crystal  symmetry  method  strongest IR peak position [cm-1]  intensity of the strongest IR band [km/mol]  total infrared intensity [km/mol]  highest LO frequency of the IR-active modes [cm-1]
rhombohedral BaSn4(PO4)6  R-3  r²SCAN  1091  7507  28099  1264
triclinic Zr2ON2  P1  r²SCAN  309  698  9387  769
monoclinic Mg2Te3O8  C2/c  r²SCAN  711  1252  9544  795
monoclinic Zn(IO3)2  P2_1  r²SCAN  726  1333  5151  824
scheelite-type ZrGeO4  -  r²SCAN  686  1595  5671  832
pyrochlore Hg2Mn2SF6  -  PBEsol+U  263  880  2540  393
orthorhombic NH4V(HPO3)2  Cmc2_1  r2SCAN+U+rVV10 and HSE06  1033  1528  12433  3537
orthorhombic BaZn2Si2O7  Cmcm  r²SCAN  981  1499  7118  1064